At the DFT-PBEsol level, monoclinic Cs4HClBr2 (P2/m) shows a formation energy of -1.49 eV/atom. According to r²SCAN+D3(BJ), orthorhombic intermetallic NbV2Sn (Ama2) has a formation energy of -0.13 eV/atom. At the DFT-r2SCAN level, SrAuP (I-4m2) shows a formation energy of -0.96 eV/atom. According to DFT-PBEsol, tetragonal intermetallic Nb2CoZn (P4/mmm) has a formation energy of -0.07 eV/atom.